Simulation summary

PBEsol predicts that Co3ZnTe4O12 in #2 (remark: not the ground state) has a cell volume per atom of 11.6 Å3/atom. PBEsol gives the Pt-Cu compound Pt2Cu in #63 a cell volume per atom of 13.9 Å3/atom. PBEsol gives calcium copper oxide (CaCuO2) in #65 a cell volume per atom of 11.5 Å3/atom. r²SCAN+D3(BJ)-ATM gives silver cadmium aluminum sulfide (AgCd2AlS4) in #121 a cell volume per atom of 23.0 Å3/atom.